Simulation summary

At the HSEsol level, orthorhombic La3GaSe6 (lanthanum gallium selenide) (Cmc2_1) shows a V/N of 28.6 A^3/atom.

According to r2SCAN+rVV10, CsCuTeS3 (P213) has a V/N of 31.2 A^3/atom.

According to r2SCAN+U, tetragonal Ni3Zn4Mg24PbO32 (I4/mmm) has a V/N of 9.7 A^3/atom.

According to DFT-r2SCAN, Cd2ZnO3 (Imm2) has a V/N of 14.6 A^3/atom.